First-principles data

According to hybrid DFT (HSE06), trirutile ZnTa₂O₆ (100) (3 O termination above ZnTa₂, from the bulk band edges) has an electron affinity χ of 4.22 eV.
According to r2SCAN+rVV10, tetragonal CaCl₂ (110) (Cl termination above Ca₂Cl₂, from the bulk band edges) has an electron affinity χ of 2.38 eV.
According to hybrid DFT (HSE06), tetragonal barium neodymium platinum oxide BaNd₂PtO₅ (100) [P4/mbm, no. 127] (Nd termination above 2 O, from the bulk band edges) (remark: The ionisation energy lies outside the usual range, so it may be wrong; 4f levels left out) has an electron affinity χ of -1.86 eV.
According to r2SCAN+rVV10, monoclinic Ag₂Ga₂Te₃S (001) [C2, no. 5] (a half-occupied layer of Te termination above Ag, from the bulk band edges) has an electron affinity χ of 4.77 eV.
At the DFT (r2SCAN) level, the (10-11) surface of Li2ZrF6 [P-31m] (ending in F over F, from the bulk band edges) shows an electron affinity χ of 3.12 eV.
At the hybrid DFT (HSE06) level, monoclinic lithium strontium iridium oxide LiSr₃IrO₆ (001) [C2/c, no. 15] (O termination above LiSr, from the bulk band edges) shows an electron affinity χ of 3.17 eV.
At the r2SCAN+rVV10 level, orthorhombic cesium phosphide CsP₇ (110) [Pbcm, no. 57] (P termination above 3 P (out of 7 P), a half-occupied layer of P, 2 P, 2 P, a half-occupied layer of P, 4 P (out of 7 P) and 2 Cs, from the bulk band edges) shows an electron affinity χ of 4.37 eV.
At the hybrid DFT (HSE06) level, rock salt CsF (100) [Fm-3m, no. 225] (CsF termination above CsF, from the bulk band edges) shows an electron affinity χ of -0.40 eV.
According to DFT (r2SCAN), orthorhombic rubidium erbium copper sulfide RbEr₂Cu₃S₅ (130) [Cmcm, no. 63] (Cu termination above Rb, from the bulk band edges) (remark: 4f levels left out) has an electron affinity χ of 2.53 eV.
According to DFT (r2SCAN), orthorhombic barium indium gallium oxide Ba₂InGaO₅ (130) [Imma, no. 74] (a half-occupied layer of Ga termination above O, from the bulk band edges) has an electron affinity χ of 2.40 eV.
According to DFT (r2SCAN), the (110) surface of ZrCoBi [F-43m] (ending in ZrCoBi over ZrCoBi, from the bulk band edges) has an electron affinity χ of 3.08 eV.
At the hybrid DFT (HSE06) level, triclinic C₁₄H₁₈O₁₂S₂Zn (010) [P-1, no. 2] (H (out of H₃O) termination above O, H, H₂O (out of H₃O) and H, from the bulk band edges) shows an electron affinity χ of 2.14 eV.